DFT results

Calculations on Be2Ge2BiSb3 (C2, #5) (constrained to the Be2Si2BiSb3 lattice) with HSE06 hybrid DFT yield a calculated minimum direct band gap of 0.798 eV.